Crystal & Case & Functional & Remark & Result \\
\hline
amorphous HfO2 surface with an OH density of 6.7 nm⁻² & reaction Hf(NEtMe)4 → HfC12H32N4(H)* (in which the surface's O-H bond parts, with what it took from the surface in brackets; Hf(NEtMe)4 = tetrakis(ethylmethylamido)hafnium) at a full inhibitor layer of (dimethylamino)trimethylsilane (bound by SiMe3(NMe2) + H* → SiC3H9* + C2H7N; 2.5 per nm²), less one molecule per cell,, 1.19 nm² cell, gas at 10 Pa & transition-state theory on ωB97M-V//r²SCAN+rVV10 & not checked against measurements; a product has no bond to the surface, and might desorb; crowded by its periodic images; one patch of a glass that a learned potential made; the product can fall back, so it assumes a further step that takes 1 s; with estimated vibrations & log10 of the net rate per site in s⁻¹, ignoring competing reactions (150 °C) -6.7; log10 of the net rate per site in s⁻¹, ignoring competing reactions (250 °C) -8.9; log10 of the net rate per site in s⁻¹, ignoring competing reactions (350 °C) -10.4 \\
Ru (0001), bare & reaction Cu(hfac)2 → Cu(hfac)* + hfac* (Cu(hfac)2 = bis(hexafluoroacetylacetonato)copper), 1.57 nm² cell & optB88-vdW//r²SCAN+rVV10 & not checked against measurements & reaction energy (from the separated reactants to the adsorbed products) -4.06 eV \\
bare W(110) & MoCl5 adsorbed on a full inhibitor layer of aniline (bound by aniline → C6H6N* + ½ H2; 2.7 per nm²), less one molecule per cell,, 1.48 nm² cell & transition-state theory on rev-vdW-DF2//r²SCAN+rVV10 & not checked against measurements; with estimated vibrations & Arrhenius activation energy of molecular desorption (400 °C) 4.57 eV; log10 of the rate constant of molecular desorption in s⁻¹ (250 °C) -25.4; log10 of the rate constant of molecular desorption in s⁻¹ (400 °C) -15.6; log10 of the rate constant of molecular desorption in s⁻¹ (550 °C) -9.3 \\
clean TiN(100) & tricarbonyl(trimethylenemethane)ruthenium adsorbed on a full inhibitor layer of acetone (bound by acetone → C3H5O* + ½ H2; 3.4 per nm²), less one molecule per cell,, 1.78 nm² cell & optB88-vdW//r²SCAN+rVV10 & not checked against measurements & molecular adsorption energy (negative if bound) -0.95 eV \\
Cu (111), bare & reaction AlH3(NMe3) → AlH2(NMe3)* + H* (AlH3(NMe3) = trihydrido(trimethylamine)aluminium) at a full inhibitor layer of aniline (bound by aniline → C6H6N* + ½ H2; 5.4 per nm²), less one molecule per cell,, 1.48 nm² cell & r²SCAN+rVV10 & other bonds change too & reacting Al-H distance at the transition state 2.11 Å; reacting H-Cu distance at the transition state 1.91 Å \\
amorphous SiO2 with 4.1 OH per nm², carrying the product of O-H* + Ru(acac)2(CO)2 → O-Ru(acac)(CO)2* + Hacac & H2 adsorbed, 1.45 nm² cell & transition-state theory on rev-vdW-DF2//r²SCAN+rVV10 & not checked against measurements; one patch of a glass that a learned potential made; the precursor's own reaction is doubtful; the slab has a lower form & Arrhenius activation energy of molecular desorption (250 °C) 0.56 eV; log10 of the rate constant of molecular desorption in s⁻¹ (150 °C) 8.8; log10 of the rate constant of molecular desorption in s⁻¹ (250 °C) 10.1; log10 of the rate constant of molecular desorption in s⁻¹ (350 °C) 11.0; log10 of the rate constant of molecular desorption in s⁻¹ (450 °C) 11.6 \\
amorphous MoO3 with 4.1 OH per nm² (a model of molybdenum's native oxide) & reaction C2H5O* + H2O → EtOH + OH* at a full inhibitor layer of ethanol (bound by EtOH + OH* → C2H5O* + H2O; 3.4 per nm²), 1.46 nm² cell, gas at 10 Pa & transition-state theory on optB88-vdW//r²SCAN+rVV10 & r2SCAN+rVV10 missed its lab check on layers' densities and losses; one patch of a glass that a learned potential made & Arrhenius activation energy of the reaction from the adsorbed state (250 °C) 0.60 eV; log10 of the rate constant of the reaction from the adsorbed state in s⁻¹ (250 °C) 6.3; log10 of the reaction probability per collision (250 °C) -7.0 \\
amorphous TiO2 with 4.1 OH per nm², carrying the product of O-H* + Ru(EtCp)(NC4H4) → O-Ru(EtCp)* + pyrrole & reaction Ru(EtCp)* + H2 → RuH(EtCp)* + H* (with that H on an atom that held the fragment), 1.46 nm² cell, gas at 10 Pa & transition-state theory on optB88-vdW//r²SCAN+rVV10 & not checked against measurements; one patch of a glass that a learned potential made; the path runs on past a lower product; the product can fall back, so it assumes a further step that takes 1 s; with estimated vibrations & log10 of the net rate per site in s⁻¹, ignoring competing reactions (150 °C) -21.9; log10 of the net rate per site in s⁻¹, ignoring competing reactions (250 °C) -19.7; log10 of the net rate per site in s⁻¹, ignoring competing reactions (350 °C) -18.1; log10 of the net rate per site in s⁻¹, ignoring competing reactions (450 °C) -17.0 \\
amorphous Si3N4 surface with 4.3 NH2 nm⁻² and 4.3 NH nm⁻² & bis(cyclopentadienyl)nickel adsorbed, 1.16 nm² cell, gas at 10 Pa & transition-state theory on r²SCAN+rVV10 & not checked against measurements; one patch of a glass that a learned potential made; the slab has a lower form & log10 of the equilibrium fractional coverage by the intact molecule, ignoring reactions (250 °C) -6.3 \\